Computed values

ordered Sr0.5Ca1.5IrAuIn4 in Cm, No. 8 / PBEsol / E_f -0.5 eV atom⁻¹